[DFT-r2SCAN] LaAgInGa2 intermetallic (space group I-4m2, tetragonal): density of states at the Fermi level = 0.25 per eV per atom
[DFT-r2SCAN] Ag3BS4 (space group Pmn21): density of states at the Fermi level = 0.69 per eV per atom
[DFT-r2SCAN] Co3Ga4 intermetallic (space group R-3m, rhombohedral): density of states at the Fermi level = 0.62 per eV per atom
[DFT-r2SCAN] Mg2In3Sn2 intermetallic (space group P-1, triclinic): density of states at the Fermi level = 0.42 per eV per atom